r²SCAN+rVV10 with HSE06 band edges predicts that the lithium oxide (111)/magnesium niobate (100) heterojunction has a valence band lineup (Li2O measured from MgNb2O6) of 1.54 eV and a conduction band lineup (Li2O measured from MgNb2O6) of 3.03 eV. r²SCAN+rVV10 gives the CdZnTe2 (100) [zincblende (110)]/cubic cadmium selenide (110) heterojunction (remark: not checked against measurements) a valence band lineup (CdZnTe2 measured from CdSe) of 0.74 eV and a conduction band lineup (CdZnTe2 measured from CdSe) of 0.94 eV.